largely disordered CaOs gate electrode on a-HfO$_{2}$ | r²SCAN (remark: a learned potential made the glass) | metal work function after separation from the dielectric: 2.771 eV | W$_{sep}$ (unrelaxed): 3.738 J/m2
Tc$_{3}$Mo gate electrode on a-ZrO$_{2}$ | r²SCAN (remark: a learned potential made the glass) | metal work function after separation from the dielectric: 4.218 eV | W$_{sep}$ (unrelaxed): 2.676 J/m2